{"formula": "2H-WTe2", "sg": "P63/mmc", "case": "sheet, 2 layers", "xc": "PBE0@PBE", "electron affinity [eV]": 3.1}
{"formula": "Al5CuCo", "sg": "#160", "xc": "DFT-r2SCAN", "density of states within about 0.2 eV of the Fermi level [states/eV per atom]": 0.353, "spin polarisation near the Fermi level [%]": -18.94, "largest spin moment on one atom [μB]": 1.084}
{"formula": "Cu8Au", "case": "film, in (101) orientation,, approx. thickness: 10 Å, orientation: {311} (parent cubic basis), substitution: Mn for outermost Cu", "xc": "DFT-HSE06", "density of states within about 0.2 eV of the Fermi level [states/eV per atom]": 0.260, "spin polarisation near the Fermi level [%]": -14.80, "largest spin moment on one atom [μB]": 4.372}
{"formula": "MoWS3Se", "case": "arsenic substitutional on sulfur (As_S) (site 2 of 3) in a sheet, doped with 5.56% arsenic", "xc": "DFT-HSE06", "calculated widest gap near the Fermi level [eV]": 1.926, "calculated gap between filled and empty levels [eV]": 0.000}
{"formula": "CoY3(100) surface", "sg": "#62", "case": "10.3 Å thick", "experimental value": "bulk CoY3 (Pnma): band gap = 0 eV (a metal, no gap)", "xc": "DFT-HSE06", "calculated band gap [eV]": 0.0}
{"formula": "AlIn2Zr3", "sg": "#123", "case": "neutral aluminum on the zirconium site (Al_Zr) (next to 8 In and 4 Zr), 24-site supercell", "xc": "DFT-r2SCAN", "density of states within about 0.4 eV of the Fermi level [states/eV per atom]": 0.555}
{"formula": "Zr5Ge3", "sg": "#193", "case": "titanium substitutional on zirconium (Ti_Zr) (15-fold site), 1-in-20 replacement", "xc": "DFT-PBEsol", "substitution energy [eV]": 0.6}
{"formula": "ZnRh2La2", "case": "film, in (001) orientation,, thickness t ≈ 12 Å (ordered-cell indices), Co substitution at the outermost Rh sites", "xc": "DFT-HSE06", "calculated band gap [eV]": 0.0}